Computed values

The etch step (*O)2SiF2 + HF(g) + H2O(g) → (*O)SiF3 + *OH + H2O(g) (HF breaking the Si-O back bond, with H2O as the proton's relay; once the site has reacted with 1 HF) on amorphous SiO₂ terminated with free OH groups at 1.4 per nm² (reacting Si: initial d(Si-F) = 1.58, 1.58 Å, d(Si-O) = 1.59, 1.60 Å, 1.60 Å bond broken, 1.45 nm² supercell) was studied in rev-vdW-DF2//r2SCAN+rVV10 (remark: not checked against measurements; a better way to the gas may need less; one patch of a glass that a learned potential made; one site of one small amorphous model; the surface is metastable, as it has a lower form), where its desorption energy of the gaseous product equals 1.06 eV.
Within HSE06-D3(BJ)//r2SCAN+rVV10 with a CCSD(T) cluster correction, the etch step (*N)2(*NH)Si(OH) + H2O(g) + NH3(g) → (*N)(*NH)Si(OH)2 + *NH + NH3(g) (H2O breaking the Si-N back bond (to *N), with NH3 as the proton's relay) on β-Si3N4(0001) with 6.0 NH2 and 6.0 NH per nm² (1.50 nm² cell) (remark: not checked against measurements; a better way to the gas may need less) is found to have a desorption energy of the gaseous product of 0.30 eV.